First-principles data

wurtzite GeC (P63mc), +2% biaxial strain in the (0001) plane
functional: GGA-PBEsol
atomic volume: 12 Å³/atom

γ-MoC
functional: GGA-PBE
atomic volume: 10 Å³/atom